zinc blende BN, Si<sub>B</sub>–V<sub>N</sub>, charge 0, spin 1, about C3v symmetry, nucleus: N with 4 B at 1.56 to 1.58 Å, 3.39 Å from the atom with the most spin, mean of 3 alike by DD-PBE0 on HSE06 geometries (remark: the sign means little, as η is near 1) => e²Qq/h (¹⁴N) 0.29 MHz